Calculated properties

Crystal	Space group	System	Method	Remark	Result
gaseous SiMe3I	-	name: iodotrimethylsilane	binary-encounter-Bethe (BEB) theory on G0W0 levels//ωB97X-D3(BJ)	not checked against measurements	total electron-impact ionization cross section at 70 eV 18.6 Å²; total electron-impact ionization cross section at 100 eV 17.4 Å²; total electron-impact ionization cross section at 200 eV 13.1 Å²; total electron-impact ionization cross section at 500 eV 7.37 Å²; total electron-impact ionization cross section at 1000 eV 4.39 Å²
interstitial H inside the layer of free-standing monolayer GaSe	-	-	dielectric-dependent range-separated hybrid r2SCAN	one charge is never the lowest in HSE06 (negative U); such values missed their lab check	charge-state transition level (0/+) referenced to the VBM 2.30 eV; donor ionization energy (0/+) 1.44 eV; absolute (+1/0) transition level (vacuum level = 0) -4.50 eV; acceptor ionization energy (-/0) 1.78 eV; charge-state transition level (-/0) under the CBM 1.96 eV; absolute (0/-1) transition level (vacuum level = 0) -5.02 eV
α-cristobalite SiO2(101) with 4.9 single silanols per nm²	-	reaction O-SiH2(NEt2)* + H2O + H2O → O-SiH2(OH)* + HNEt2 + H2O (co-reactant's ligand exchange; following O-H* + SiH2(NEt2)2 → O-SiH2(NEt2)* + HNEt2; the grafted Si is bonded to one O of the surface), 1.63 nm² cell	RPBE//r2SCAN+rVV10	r2SCAN+rVV10 missed its lab check on barriers; a higher saddle may lie on the way	Ea,rev (largest minimum-to-saddle rise) 1.29 eV
diamond(111) with each outermost C atom bearing one H	-	ordered monolayer of the alkyne C10H18 (C-H* + R-C≡CH → C-CH=CHR*, R = octyl), 3.65 molecules per nm², 1 per cell	rev-vdW-DF2	not checked against measurements	grafting energy per molecule from the vapour onto the ungrafted surface (favourable when negative) -1.83 eV; ΔE_rxn per unit area (vs uncoated surface + gas, negative if exothermic) -6.7 eV/nm²
fluorinated alpha-Al2O3(0001), 10.2 F/nm²	-	reaction Al(OiPr)2* + F* + iPrOH(g) → Al(OiPr)3* + HF(g) at a top Al atom (originally bonded to 3 F and 3 O), in a rebuilt form of the surface, 1.37 nm² cell	RPBE//r2SCAN+rVV10	not checked against measurements; the surface has many rebuilt forms, and lower ones may exist	ligand uptake energy (negative = exothermic) 0.86 eV
(10-14) facet of MnCl2	-	reaction Mn* + 2 Cl* + 2 SMe2(g) → Mn vacancy + MnCl2(SMe2)2(g) at a top Mn atom (originally bonded to 5 Cl), 1.58 nm² cell	RPBE//r2SCAN+rVV10	not checked against measurements	overall ΔE per removed atom 0.01 eV
amorphous indium zinc oxide with an atomic In:Zn ratio of 2:1	-	O atom (bonded to 3 In; 2.82 Å from the defect) at an O vacancy (charge +2; the missing O was bonded to 3 In and 1 Zn; nearest metals In at 2.3 Å, Zn at 2.4 Å, In at 2.7 Å, In at 2.8 Å and In at 3.0 Å)	HSE06 on r2SCAN geometries	such values missed their lab check; a learned potential made the glass; includes a lasting rearrangement of the glass	nuclear quadrupole coupling constant C_Q of ¹⁷O 4.42 MHz
amorphous indium gallium oxide with an atomic In:Ga ratio of 1:2	-	Ga atom (bonded to 5 O; 3.36 Å from the defect) at an O vacancy (charge +2; the missing O was bonded to 2 In and 1 Ga; nearest metals Ga at 2.0 Å, In at 2.1 Å, In at 2.5 Å, In at 3.0 Å and In at 3.2 Å)	HSE06 on r2SCAN geometries	such values missed their lab check; a learned potential made the glass	C_Q (e²qQ/h) of ⁷¹Ga 25.9 MHz
a-In–Ga–Zn–O with cation ratio In:Ga:Zn = 1:1:4	-	In atom (bonded to 5 O at 2.06 to 2.24 Å), defect-free, quenched sample 5	HSE06 on r2SCAN geometries	such values missed their lab check, which had only other elements; a learned potential made the glass	¹¹⁵In quadrupole coupling C_Q (eQV_zz/h) -206 MHz
fluorinated wurtzite-phase ZnO(10-10) carrying 11.9 F/nm²	-	surface Zn atom (bonded to 3 O, and to F of the adsorbate; 2.6 Å below the adsorbate-free surface's top heavy atom) beside reacted HF (split into F (on Zn) and H (on O)), coverage 0.75 per nm²	PBEsol ΔSCF on r2SCAN+rVV10 geometries	its lab check passed, but had no case like this; the surface is metastable, as it has a lower form; its calibration, in a metal, may not carry over; other products may be lower	Zn 2p3/2 core ionization energy (relative to the vacuum level of the surface with no adsorbate, calibrated using one experimental peak) 1027.77 eV
carbon interstitial (C_i) in the vicinity of the SiO2–4H-SiC(1-100) interface	-	0.6 Å into the amorphous SiO2 from interface 2, bonded to 1 O + 1 Si at charge +2, bonded to 3 Si at charge -2	r2SCAN	one site in one model; includes a wider rearrangement of the stack; its rebonding leaves an atom further out short of a bond; the defect moves or rebonds away from this site; the same calculation in HSE06 missed its lab check	effective U for charge state -1 0.66 eV
elementary step BH3(ad) → BH2(ad) + H(ad) on acac-modified Ru(10-15) (ligand density 1.8 nm⁻²)	-	1.69 nm² cell, acac: acetylacetonate	RPBE//rev-vdW-DF2	not checked against measurements	reaction energy with each species adsorbed separately -0.42 eV
AlN(10-10), otherwise clean	-	reaction Zn(C2H5)2(g) + NH2* → NH(ZnC2H5)* + C2H6(g) (exchange with a surface group; the two bonds swap partners) at a surface Al atom, a neighbouring N bears H, 1.23 nm² cell	HSE06-D3(BJ)//r2SCAN+rVV10	its k-points omit Γ, so the gap may be too wide; the saddle covers only a later part of the step	calculated HOMO–LUMO gap of the thin slab at the TS (including surface states) 3.92 eV
(Mg, Sn)-codoped w-GaN with Mg on 16.7% and Sn on 16.7% of cation sites	-	stress-free, one quasi-random Ga32Mg8Sn8N48 cell, lowest unconstrained path found for polarization reversal in 48 formula units	r2SCAN+rVV10	not checked against measurements	switching barrier Eb 102.5 meV per formula unit
anatase TiO2	I41/amd	Co on Ti's site, net spin 3 μB at charge 0 and 4 μB at charge -1, in a metastable form at charge 0	HISS	the same atoms are lower as another defect; the carrier changes its orbital on the way; the host also self-traps holes; such barriers missed their lab check, and real ones can be far lower	Marcus barrier for hole capture in charge state -1 0.00 eV
monoclinic Ga2O3	-	Ga-site Hg, charge 0, spin 1/2, on the Ga site with 6 O at a mean 2.00 Å, about C1 symmetry, nucleus: O with 3 Ga at 1.88 to 2.13 Å and 1 Hg at 2.15 Å, 2.15 Å from the atom with the most spin	PBEsol on HSE06 geometries	-	isotropic ¹⁷O HFCC -34.9 MHz; axial component of the ¹⁷O hyperfine tensor, (A∥ − A_iso)/2 -31.1 MHz; ¹⁷O quadrupole coupling constant 2.95 MHz; spin density integrated over the atom's Voronoi cell 0.193 electrons